Simulation summary

HSE06 run on m-zirconia, Ca_{Zr}-Cl_{O} associate, charge 0, spin 1/2, on the O site with 3 Zr at a mean 2.09 Å, about C1 symmetry, nucleus: Zr with 7 O at 2.07 to 2.29 Å and 1 Cl at 2.87 Å, 2.13 Å from the atom with the most spin (remark: this charge is never the stable one; the isotropic part is numerically unsure by about 3 MHz; the isotropic part lacks core polarization) finished: isotropic ⁹¹Zr HFCC = 7.73 MHz